Computed values

According to RPBE, the (20-1) surface of Bi4Sb3Te [Pm] has a surface energy γ of 0.11 J m⁻².

At the r2SCAN+D4 level, TiMoTe4 [Pm] shows a formation energy per atom of -0.47 eV per atom.

At the GGA-PBEsol level, the MgPt3Sn5(031) surface [Imm2] shows a surface energy γ of 0.77 J m⁻².

At the r²SCAN level, Sr4ZrGe3O12 [Im-3m] shows an incompressibility of 188 GPa.

At the DD-r2SCANH with spin-orbit coupling level, stibnite-type bismuth sulfide shows an offset of the lowest direct gap above the band gap computed with DD-r²SCANH of 0.04 eV.

At the HSE level, TlGaO3 [P63/mmc] shows a computed minimum direct band gap of 2.00 eV, a computed electronic band gap E_g with SOC included of 1.84 eV, a mass density of 8.79 g cm⁻³ and an energy relative to competing phases of 30 meV per atom.

According to r²SCAN, GaGe31 [I-43m] (no spin) has an atomic volume of 22.9 Å3/atom.

According to r²SCAN, the Na2Ta5N8(102) surface [P2/m] has a surface energy γ of 1.05 J m⁻².

At the r²SCAN level, the (02-21) surface of SrSi4O9 [P321] shows a surface energy γ of 1.33 J m⁻².

According to r²SCAN, FeRh [P4/nmm] has a magnetic energy difference ΔE = E_other − E_FM (lowest-energy other order) of 28 meV per magnetic atom.

At the r²SCAN level, the Ni7O8(210) surface [Fm-3m] (remark: may be polar) shows a surface energy γ of 1.68 J m⁻².

At the r2SCAN+rVV10 level, Sr3P2H4 [C2/m] shows a computed minimum direct band gap of 2.13 eV.

According to r2SCAN+rVV10, LiAg2SbSeS3 [Cm] has an incompressibility of 43 GPa.

According to r²SCAN, Ir5B2P [I4/mcm] has a net spin moment of 0.00 Bohr magnetons per atom.

At the r²SCAN level, Zn20Ge2Si18AsN39 [P1] shows a r2SCAN electronic dielectric constant of 5.05.

At the r2SCAN+rVV10 level, Mg2Al2Te2SeS2 [P-3m1] shows a mass density of 3.74 g cm⁻³, an energy relative to competing phases of 12 meV per atom and an E_coh of 3.91 eV per atom.